the reaction Hf(NH2)Cl* → Hf(HCl)(NH)* on Hf/N-terminated HfN(100)
functional: r²SCAN+rVV10//rev-vdW-DF2
remark: this method puts whole depositions too far uphill
ΔEr (each adsorbed species calculated separately): 3.58 eV

amorphous Ga-Zn mixed oxide with a molar Ga-to-Zn ratio of 1:2, O atom (bonded to 3 Ga; 2.61 Å from the defect) at an O vacancy holding one H (charge -1; as H on metal; the missing O was bonded to 1 Ga and 2 Zn; nearest metals Zn at 1.5 Å, Ga at 1.6 Å, Zn at 1.9 Å, Ga at 3.2 Å and Zn at 3.2 Å)
functional: LAK on r²SCAN geometries
remark: such values missed their lab check; a learned potential made the glass; metals trap two of the electrons, and in HSE06 such forms are almost never as stable as charge +1
¹⁷O NMR quadrupolar coupling parameter C_Q: 4.76 MHz

gas-phase ligand exchange between GaF3 and Ga(CH3)3 to form Ga(CH3)F2 and Ga(CH3)2F
functional: r²SCAN-D4//ωB97X-D3(BJ)
remark: not checked against measurements
enthalpy of reaction at 298 K: -74.6 kJ/mol

polar orthorhombic (Pca21) ZrO2 with Al on 6.25% of the cation sites and Ta on 6.25% of the cation sites, (001) film at -2% biaxial strain, one quasi-random Zr28Al2Ta2O64 cell, uniform polarization reversal with oxygen crossing the cation planes, through Pbcm
functional: HSE06 on r²SCAN+rVV10 geometries
remark: not checked against measurements
activation barrier for ferroelectric switching: 138.1 meV per formula unit

the intermediate in the aqueous cleavage of the Si-Cl bond of Si(SiH3)3-Cl (a cluster model of silicon after a halogen's etch) by water, 2 further explicit waters, in pure water, associative path; at this point: adduct
functional: B3LYP-D4/C-PCM
Si-Cl bond distance (bond to the leaving group): 2.550 Å
Si–O bond distance (new bond): 1.914 Å
∠(new ligand–central atom–leaving group): 179 °

an extra Pt atom in amorphous InGaZnO4, charge +4, Fermi level at mid-gap, mean over cells' lowest sites
functional: HSE06 on r²SCAN geometries
remark: not checked against measurements; a learned potential made the glass
solution energy relative to an isolated Pt atom: -4.40 eV

NH2/NH-terminated β-Si3N4(10-10) (4.5 NH2/nm², 4.5 NH/nm²), etch step (*N)3Si(NH2) + HF(g) + HF(g) → (*N)3SiF + HF(g) + NH3(g) (HF replacing NH2, with a second HF as the proton's relay), 1.32 nm² cell
functional: HSE06-D3(BJ)//r²SCAN+rVV10 with a CCSD(T) cluster correction
remark: not checked against measurements; a proton is already shared or passed in the adsorbed state
E_coads (both molecules before reaction, negative when bound): -1.61 eV

AlTiN2 (I4_1/amd), chlorine trapped by the titanium vacancy, Cl next to 6 N and 3 Ti and 1 Al, one Al atom moved from its own site to a site of Ti
functional: r2SCAN
shortest chlorine-nitrogen distance: 2.19 Å
shortest chlorine-titanium distance: 2.32 Å
shortest chlorine-aluminum distance: 2.67 Å
off-centre distance of chlorine from the closest ideal aluminum site (vacated): 0.52 Å